Task: estimate the transition-state theory on optB88-vdW//r2SCAN+rVV10 result for bis(cyclopentadienyl)dihydridomolybdenum adsorbed on a full inhibitor layer of bis(dimethylamino)dimethylsilane (bound by SiMe2(NMe2)2 + H* → SiC4H12N* + C2H7N; 2.1 per nm²) on amorphous SiO2 with 4.1 OH per nm² (1.45 nm² cell, gas at 10 Pa) (remark: not checked against measurements; one patch of a glass that a learned potential made; the slab has a lower form; with estimated vibrations).
Answer: log10 θ_mol,eq (fractional, non-reactive) at 250 °C -3.5